{"formula": "Ba₃Au₂", "sg": "R-3, rhombohedral", "case": "+2% biaxial strain in the (0001) plane, other dimensions held", "xc": "PBE+D3", "near-Fermi-level density of states (DOS, window half-width ≈ 0.4 eV) [states/eV per atom]": 0.788}
{"formula": "Zr₃Ti₄N₇", "sg": "R3m, rhombohedral", "case": "+1.5% uniaxial strain along [0001]", "xc": "GGA-PBE", "near-Fermi-level density of states (DOS, window half-width ≈ 0.4 eV) [states/eV per atom]": 0.400, "strain-induced change in total energy [meV per atom]": 2.582, "axial stress under uniaxial loading (tensile positive) [GPa]": 5.159}
{"formula": "NbMo₃Te₈", "sg": "P-6m2, hexagonal", "xc": "PBE+SOC", "near-Fermi-level density of states (DOS, window half-width ≈ 0.4 eV) [states/eV per atom]": 0.275}
{"formula": "W₂Ti₂SeSTe₆", "sg": "Pm, monoclinic", "case": "+1.5% biaxial strain in the (001) plane", "xc": "MS2", "near-Fermi-level density of states (DOS, window half-width ≈ 0.4 eV) [states/eV per atom]": 0.337}
{"formula": "Mo₂AgTe₄", "sg": "Fd-3m, cubic", "case": "on the lattice of Cr2AgTe4", "xc": "GGA-PBEsol", "near-Fermi-level density of states (DOS, window half-width ≈ 0.4 eV) [states/eV per atom]": 0.738, "spin polarization around the Fermi energy [%]": 19.85, "maximum local spin moment [Bohr magnetons]": 1.625}
{"formula": "CrGa₄", "sg": "C2/m, monoclinic", "case": "+1% biaxial strain in the (001) plane", "xc": "DFT-LDA", "near-Fermi-level density of states (DOS, window half-width ≈ 0.4 eV) [states/eV per atom]": 0.500, "maximum local spin moment [Bohr magnetons]": 3.064}
{"formula": "Sn₂V₄C₃Ge₃", "sg": "P3m1, trigonal", "xc": "GGA-PBEsol", "near-Fermi-level density of states (DOS, window half-width ≈ 0.4 eV) [states/eV per atom]": 0.827, "spin polarization around the Fermi energy [%]": 6.94, "maximum local spin moment [Bohr magnetons]": 1.479}
{"formula": "CoGe (cobalt monogermanide)", "sg": "Pnma, orthorhombic", "xc": "GGA-PBEsol", "remark": "doubtful", "near-Fermi-level density of states (DOS, window half-width ≈ 0.4 eV) [states/eV per atom]": 0.692}
{"formula": "CsW₃Cl₉", "sg": "P-3, trigonal", "xc": "TPSS", "remark": "doubtful: the average over energy may be far from the value at the Fermi level itself, and can even change the other way", "near-Fermi-level density of states (DOS, window half-width ≈ 0.4 eV) [states/eV per atom]": 0.400}
{"formula": "InAgO", "sg": "P-42m", "xc": "DFT-LDA", "near-Fermi-level density of states (DOS, window half-width ≈ 0.4 eV) [states/eV per atom]": 0.215}
{"formula": "WSnC₂", "sg": "P3m1, trigonal", "xc": "GGA-PBEsol", "near-Fermi-level density of states (DOS, window half-width ≈ 0.4 eV) [states/eV per atom]": 0.422}
{"formula": "WMo5C6", "sg": "Amm2", "xc": "GGA-PBE", "near-Fermi-level density of states (DOS, window half-width ≈ 0.4 eV) [states/eV per atom]": 0.213}
{"formula": "Ru₁₁Mo", "sg": "Pmm2, orthorhombic", "xc": "LAK", "near-Fermi-level density of states (DOS, window half-width ≈ 0.4 eV) [states/eV per atom]": 0.812}
{"formula": "ordered Zr₀.₅Ti₀.₅As", "sg": "P-6m2, hexagonal", "case": "P-6m2 order with 27% unlike pairs", "xc": "GGA-PBEsol", "near-Fermi-level density of states (DOS, window half-width ≈ 0.4 eV) [states/eV per atom]": 0.423}
{"formula": "Co₃NiSi₈", "sg": "R-3m, rhombohedral", "xc": "LAK", "near-Fermi-level density of states (DOS, window half-width ≈ 0.4 eV) [states/eV per atom]": 0.246}
{"formula": "HfNb₃O₈", "sg": "Immm, orthorhombic", "case": "-2.4% biaxial strain in the (001) plane", "xc": "GGA-PBE", "near-Fermi-level density of states (DOS, window half-width ≈ 0.4 eV) [states/eV per atom]": 0.425}
{"formula": "Ti₂V₃MoN₆", "sg": "P3m1, trigonal", "case": "at 10 GPa", "xc": "GGA-PBEsol", "near-Fermi-level density of states (DOS, window half-width ≈ 0.4 eV) [states/eV per atom]": 0.655}
{"formula": "HfZr₂Ti₃N₆", "sg": "C2/m, monoclinic", "case": "-1.5% biaxial strain in the (001) plane, other dimensions held", "xc": "BLYP", "near-Fermi-level density of states (DOS, window half-width ≈ 0.4 eV) [states/eV per atom]": 0.421}
{"formula": "Ta₃Ti₂WN₆", "sg": "P3, trigonal", "case": "+2.4% biaxial strain in the (0001) plane", "xc": "GGA-PBE", "near-Fermi-level density of states (DOS, window half-width ≈ 0.4 eV) [states/eV per atom]": 0.147, "strain-induced change in total energy [meV per atom]": 24.77, "avg. in-plane stress (+ = tension) [GPa]": 14.51}
{"formula": "Zr6CN5", "sg": "C2/m", "xc": "GGA-PBEsol", "near-Fermi-level density of states (DOS, window half-width ≈ 0.4 eV) [states/eV per atom]": 0.281}
{"formula": "WNiSi₄", "sg": "C2/m, monoclinic", "xc": "GGA-PBE", "near-Fermi-level density of states (DOS, window half-width ≈ 0.4 eV) [states/eV per atom]": 0.303}
{"formula": "Ag₁₁CuSn₄", "sg": "Pmm2, orthorhombic", "case": "+2.4% biaxial strain in the (001) plane, other dimensions held", "xc": "GGA-PBE", "remark": "doubtful: the k-mesh, or the interpolation on it, may be too coarse", "near-Fermi-level density of states (DOS, window half-width ≈ 0.4 eV) [states/eV per atom]": 0.264}
{"formula": "LuMnHg₂", "sg": "P4/mmm, tetragonal", "case": "-2% biaxial strain in the (100) plane", "xc": "GGA-PBEsol", "near-Fermi-level density of states (DOS, window half-width ≈ 0.4 eV) [states/eV per atom]": 0.677, "maximum local spin moment [Bohr magnetons]": 3.732, "strain-induced change in total energy [meV per atom]": 5.041, "avg. in-plane stress (+ = tension) [GPa]": -1.744}
{"formula": "ZrMnSn2", "sg": "Pmm2", "case": "spins ferromagnetic", "xc": "r2SCAN meta-GGA", "near-Fermi-level density of states (DOS, window half-width ≈ 0.4 eV) [states/eV per atom]": 0.570, "spin polarization around the Fermi energy [%]": -9.00, "maximum local spin moment [Bohr magnetons]": 3.632}
{"formula": "ordered Ta₀.₅Nb₀.₅C", "sg": "P-6, hexagonal", "xc": "GGA-PBEsol", "near-Fermi-level density of states (DOS, window half-width ≈ 0.4 eV) [states/eV per atom]": 0.564}
{"formula": "TaW₂MoS₈", "sg": "P-6m2, hexagonal", "case": "+1% biaxial strain in the (0001) plane", "xc": "GFN1-xTB (tight binding)", "near-Fermi-level density of states (DOS, window half-width ≈ 0.4 eV) [states/eV per atom]": 0.241, "strain-induced change in total energy [meV per atom]": 2.304, "avg. in-plane stress (+ = tension) [GPa]": 2.076}
{"formula": "Sn₂Pt₃Se₁₀", "sg": "P-3m1, trigonal", "xc": "PBE+D3(BJ)", "near-Fermi-level density of states (DOS, window half-width ≈ 0.4 eV) [states/eV per atom]": 0.198}
{"formula": "ordered SnS₀.₅Se₁.₅", "sg": "P-6m2, hexagonal", "xc": "PBE+D3(BJ)", "remark": "doubtful", "near-Fermi-level density of states (DOS, window half-width ≈ 0.4 eV) [states/eV per atom]": 0.392}
{"formula": "TiTaC", "sg": "Imma, orthorhombic", "case": "+0.75% biaxial strain in the (001) plane", "xc": "AM05", "remark": "doubtful: the average over energy may be far from the value at the Fermi level itself, and can even change the other way", "near-Fermi-level density of states (DOS, window half-width ≈ 0.4 eV) [states/eV per atom]": 0.616}
{"formula": "Mo₃CrN₄", "sg": "C2/m, monoclinic", "case": "+1.5% uniaxial strain along [0001]", "xc": "AM05", "near-Fermi-level density of states (DOS, window half-width ≈ 0.4 eV) [states/eV per atom]": 0.557, "maximum local spin moment [Bohr magnetons]": 0.875}
{"formula": "Mo3Sb7", "sg": "Im-3m", "xc": "r2SCAN meta-GGA", "near-Fermi-level density of states (DOS, window half-width ≈ 0.4 eV) [states/eV per atom]": 0.816}
{"formula": "Mo4S3Te5", "sg": "Pm", "case": "+1.5% biaxial strain in the (001) plane", "xc": "PBE+D3(BJ)", "near-Fermi-level density of states (DOS, window half-width ≈ 0.4 eV) [states/eV per atom]": 0.384, "strain-induced change in total energy [meV per atom]": 4.862, "avg. in-plane stress (+ = tension) [GPa]": 2.504}